Computed values

bare Si(100) slab with p(2×2) dimer buckling, surface Si atom (bonded to H and 3 Si; 0.2 Å below the adsorbate-free surface's top heavy atom) beside reacted HBr (split into Br (on Si) and H (on Si)), coverage 0.85 per nm² by HSE06 ΔSCF on r2SCAN+rVV10 geometries (remark: its lab check passed, but had no case like this; other products may be lower) → core-level Si 2p3/2 binding energy (from the vacuum level of the adsorbate-free surface, calibrated to one measured line) 104.65 eV, core-level Si 2p3/2 binding-energy shift (relative to the substrate's own line) 0.36 eV
dehydrated amorphous SiO2 with strained, exposed Si sites and 1.4 free OH/nm², surface Si atom (bonded to 3 O, and to S of the adsorbate; 1.0 Å below the adsorbate-free surface's top heavy atom) beside reacted EtSH (split into C2H5S (on Si) and H (on O)), coverage 0.69 per nm² by r2SCAN ΔSCF on r2SCAN+rVV10 geometries (remark: its lab check passed, but had no case like this; one small patch, and a learned potential made the glass; the surface is metastable, as it has a lower form; other products may be lower) → core-level Si 2p3/2 binding energy (from the vacuum level of the adsorbate-free surface, calibrated to one measured line) 108.42 eV, core-level Si 2p3/2 binding-energy shift (relative to the substrate's own line) -0.40 eV, initial-state part of the Si 2p3/2 shift (relative to the substrate's own line) -0.07 eV, final-state (screening) part of the Si 2p3/2 shift (relative to the substrate's own line) -0.33 eV